First-principles data

At the r2SCAN+U level, Fe2Pd(P2O7)2 (space group P21/c) shows an electron density of states mass of 23 m_e, an effective density of conduction states at 300 K of 2.8e+21 per cm³, a distance to the next conduction band of its spin of 0.00 eV, a hole density of states mass of 19 m_e, an effective density of valence states at 300 K of 2.1e+21 per cm³ and a distance to the next valence band of its spin of 0.00 eV.